We ran DFT-r2SCAN on interstitial H near the interface of amorphous Hf0.5Zr0.5O2 on amorphous SiO2 (1.3 Å into the amorphous SiO2 from interface 1, bonded to 1 O at charge +1, bonded to 1 Si at charge -1) (remark: one site in one model; shallow levels aren't counted; its depth differs with its charge) and found that its stable charge state at the VBM of amorphous Hf0.5Zr0.5O2 is 1 e and its stable charge state at the CBM of amorphous Hf0.5Zr0.5O2 is -1 e.